| Crystal | Space group | Functional | Calculated electronic band gap [eV] |
|---|---|---|---|
| Mg2AgAuS4 | #65 | DFT-HSE06 | 0.71 |